DFT-LDA predicts that As3SeS2Cl3 [P1] (P1 ordered phase, 40% dissimilar pairs) (remark: doubtful: it includes the strain energy of another functional's geometry) has an energy relative to the R3 ordering of 85.24 meV atom⁻¹. GGA-PBEsol predicts that ScIn3S6 [R32] (R32 order with 50% unlike pairs) has an energy relative to the R3 ordering of 2.781 meV atom⁻¹. HSE06 hybrid DFT gives Li2SiWO6 [R-3] (R-3 ordered phase, 100% dissimilar pairs) (remark: doubtful: it includes the strain energy of another functional's geometry) an energy relative to the R3 ordering of 3.315 meV atom⁻¹. HSEsol predicts that Ge2AlTaO6 [R-3] (R-3 order with 100% unlike pairs) (remark: doubtful: it includes the strain energy of another functional's geometry) has an energy relative to the R3 ordering of 0.336 meV atom⁻¹. HSE03 predicts that Ni3PtS6 [R-3] (R-3 ordered phase, 50% dissimilar pairs) (remark: doubtful: it includes the strain energy of another functional's geometry) has an energy relative to the R3 ordering of -3.566 meV atom⁻¹. PET-OMAD-S+D3(BJ) (machine-learned potential) predicts that SnTiZrS6 [R-3] (R-3 ordered phase, 0% dissimilar pairs) (remark: doubtful: it relaxed to a cell whose proportions differ from the given one's by over 8%) has an energy relative to the R3 ordering of -18.80 meV atom⁻¹.